Computed values

Formula & Space group & Case & Functional & Remark & Theoretical band gap [eV] \\
\hline
(11-20) MoNbTi surface & #156 & film thickness 8.9 Å & HSE03+SOC & - & 0.00 \\
(001) Sn$_{4}$AuNi surface & #14 & film thickness 13.2 Å & r2SCAN+rVV10 & - & 0.00 \\
(101) B11 AgTi surface & #129 & film thickness 10.8 Å & GGA-PBEsol & - & 0.00 \\
Al$_{3}$Ir$_{2}$Ca$_{2}$ & #12 & - & r2SCAN+rVV10 & - & 0.00 \\
(11-20) ordered Hf$_{0.5}$Zr$_{0.5}$B$_{2}$ surface & #191 & film thickness 7.9 Å & GGA-PBEsol & - & 0.00 \\
HgZn4S4Se & Imm2 & (100) surface, 7.8 Å film & HSEsol & - & 2.41 \\
Ni$_{2}$PtCo$_{3}$ & - & (100) film, ~11 Å thick, indexed on the ordered crystal's axes, outermost Ni replaced by Cu & r²SCAN & - & 0.00 \\
(100) GaB$_{4}$As$_{5}$ surface & #44 & film thickness 5.2 Å & HSE & - & 0.33 \\
ordered In$_{0.75}$Al$_{0.25}$Sb$_{0.5}$As$_{0.5}$ & #38 & - & HSE & - & 0.34 \\
(100) Ag$_{8}$AuPt$_{2}$ surface & #12 & film thickness 7.0 Å & HSE & - & 0.00 \\
Zn$_{3}$AuCa & - & (100) film, approximately 8 Å thick, with Pt on the outermost Au sites & r²SCAN & - & 0.00 \\
AlAg & - & (100) film, ~9 Å thick ({110} of the parent cubic lattice), outermost Al replaced by Ga & HSE & - & 0.00 \\
InAlS3 & C2/m & sheet, 1 layer & HSE06+D3 & - & 2.84 \\
Sr2CN2F2 & P-3m1 & (11-20) surface, 4.0 Å film & r²SCAN & - & 3.63 \\
ordered FeAsSb$_{0.5}$P$_{0.5}$ & #12 & - & HSE & - & 0.93 \\
ordered Si$_{1.5}$Ge$_{0.5}$C$_{3}$ & #8 & - & HSE & - & 1.25 \\
Zr$_{2}$ScMg & - & (110) film, approximately 9 Å thick, with Zn on the outermost Mg sites & HISS+SOC & - & 0.00 \\
(100) RhFeBaAs$_{2}$ surface & #119 & film thickness 7.9 Å & WC & - & 0.00 \\
Ru5Pt4 & I4/mmm & - & mBEEF & - & 0.00 \\
(010) CrTi$_{5}$N$_{6}$ surface & #12 & film thickness 8.9 Å & HSE & not the ground state & 0.00 \\
(100) InPd$_{2}$SrSi surface & #129 & film thickness 4.3 Å & optB88-vdW & - & 0.00 \\
D019 PtCo$_{3}$ & - & - & GGA-PBEsol & - & 0.00 \\
(110) VHf$_{2}$C$_{3}$ surface & #139 & film thickness 4.5 Å & rev-vdW-DF2 & - & 0.00 \\
(010) AlGa$_{2}$AsTe$_{3}$ surface & #8 & film thickness 8.2 Å & HSE03 & - & 1.66 \\